DFT results

Crystal; Space group; Case; Theory; Wire-grid extinction ratio at 276 nm [dB]; Wire-grid transmittance at 276 nm [%]
orthorhombic FeTi3Nb2O12; Cmmm; gap: HSE06, wavelength: 276, period: 111, width: 33, height: 167; Meep, on r²SCAN+U with the gap of HSE06; 41.0; 42